Computed values

[r²SCAN on HSE06 geometries] monoclinic ZrO2 in P21/c, C atom occupying an O lattice site adjacent to a Ti atom occupying a Zr lattice site, charge +1, spin 1/2, on the O site with 3 Zr at a mean 2.09 Å, about C1 symmetry, nucleus: Zr with 6 O at 2.04 to 2.28 Å and 1 C at 2.69 Å, 2.69 Å from the atom with the most spin (remark: hardly checked against measurements for such a metal; this charge is never the stable one; the isotropic part is numerically unsure by about 3 MHz; the isotropic part lacks core polarization; in a test radical the isotropic part was over 25% off the all-electron value): isotropic component of the ⁹¹Zr hyperfine tensor = -5.21 MHz